Simulation summary

monoclinic ZrCl₄ [C2/m, #12] by r2SCAN+rVV10 (remark: without LO-TO splitting) => highest Γ-point phonon frequency 411 1/cm
hexagonal CaWAs₂ [P6₃/mmc, #194] by r2SCAN => density ρ 7.70 g/cm³, formation energy with respect to competing phases 79 meV per atom, E_coh 4.55 eV/atom
CsSn2Br5 [I4/mcm] by r2SCAN => separation ΔE between the top valence band and the next lower band at the hole band edge 0.25 eV, electron–hole mass asymmetry (larger mean mass divided by smaller) 7.62, larger of the average electron and hole effective masses 3.47 m0
tetragonal TiMo₂Sn [P4₂/mmc, #131] by r2SCAN => density ρ 8.89 g/cm³, E_coh 4.95 eV/atom, total density of states (TDOS) at EF 0.525 per eV per atom